First-principles data

Compound & Symmetry & System & Method & Remark & Valence band maximum below the vacuum level [eV] \\
\hline
monoclinic Pb$_{4}$S$_{3}$Te & C2/m, No. 12 & (100) slab, 14.2 Å thin film & DFT-PBE & - & 5.42 \\
tetragonal Hf$_{2}$LaKO$_{6}$ & I$\bar{4}$2m, No. 121 & (100) slab, 8.5 Å thin film & r²SCAN+D3(BJ) & - & 6.14 \\
monoclinic HfAgRbTe$_{3}$ & P2$_{1}$/m, No. 11 & (001) slab, 10.0 Å thin film & DFT-PBEsol & - & 5.03 \\
hexagonal MoSSe & P6$_{3}$mc, No. 186 & free-standing 2D crystal, 1 monolayer & DFT (LDA) & doubtful & 6.25 \\
BiBr3 & P-31m & sheet, 1 layer & PBE+D3 & - & 7.32 \\
CaMoO4 & - & (001) film, about 8 Å thick & DFT-PBE & - & 7.52 \\
rutile MgF$_{2}$ & - & (001) slab, 4.6 Å thin film & DFT-r2SCAN & - & 7.95 \\
rhombohedral Ca$_{2}$NI & R$\bar{3}$m, No. 166 & (11$\bar{2}$0) slab, 5.6 Å thin film & DFT-PBEsol & - & 3.21 \\
orthorhombic GaInSTe & Pmn2$_{1}$, No. 31 & (100) slab, 8.2 Å thin film & DFT (LDA) & - & 5.53 \\
rock-salt PbSe & Fm-3m & (110) surface, 10.9 Å film & DFT-PBEsol & - & 4.54 \\
trigonal WSeTe & P$\bar{3}$m1, No. 164 & free-standing 2D crystal, 3-layer stack & rev-vdW-DF2 & doubtful & 4.21 \\
rhombohedral Ga$_{2}$In$_{3}$P$_{4}$As & R3m, No. 160 & (11$\bar{2}$0) slab, 4.1 Å thin film & DFT-PBE & - & 5.44 \\
CaMg2I6 & - & sheet & DFT-PBEsol & - & 6.43 \\
Pb$_{2}$SO & - & free-standing 2D crystal & LAK & - & 4.29 \\
rhombohedral Al$_{5}$P$_{3}$As$_{2}$ & R3m, No. 160 & (11$\bar{2}$0) slab, 5.9 Å thin film & DFT-HSE06 & doubtful: the step to a band edge, which was taken from another method's bands, may not hold here & 5.94 \\
GaIn2PAs2 & I-4m2 & (100) surface, 4.2 Å film & revPBE+D3 & - & 5.06 \\